Computed values

r2SCAN with semicore states gives an O atom (bonded to 1 In, 1 Ga and 1 Zn at 1.85 to 2.17 Å) in amorphous InGaZnO4 of low density (5.24 g/cm³) (defect-free, quenched sample 8) (remark: such values missed their lab check; a learned potential made the glass) an electric quadrupole coupling constant C_Q of the O-17 nucleus of 4.58 MHz.
PBEsol on r2SCAN geometries predicts that S on Rh's site at the intrinsic stacking fault on (111) in Rh in Fm-3m (remark: not checked against measurements; a lower structure may be missing) has a ΔE_seg (site adjacent to the fault plane, nearest position, negative = segregation favored) of -0.161 eV.
GGA-PBEsol gives randomly placed Re vacancies in ReAl6 in Cmcm (c = 6.1/100 per lattice site, or 43% relative to Re sites only) (remark: the perfect host distorts too) a mass density of 4.07 g cm⁻³ and a relative volume difference from the pristine crystal with the same number of sites (uncertain by 0.5 percentage points or more) of -2.5 %.
transition-state theory on r2SCAN+rVV10 gives the reaction [C2H3O2]* + Ru(C6H6)(chd) → [C2H3O2]Ru(C6H6)* + chd (Ru(C6H6)(chd) = (benzene)(1,3-cyclohexadiene)ruthenium) at a full inhibitor layer of acetic acid (bound by AcOH → C2H3O2* + ½ H2; 5.6 per nm²) on clean TiN(100) (1.78 nm² surface unit cell, gas-phase pressure of 10 Pa) (remark: not checked against measurements; a spectator ligand has slipped on or left its metal; with estimated vibrations) an Arrhenius desorption energy E_des of the gaseous product, T = 250 °C of 0.51 eV, a log10 of the frequency factor for desorption of the gaseous product in s⁻¹ at 250 °C of 15.8 and a log10(k_des/s⁻¹) of the gaseous product at 250 °C of 10.9.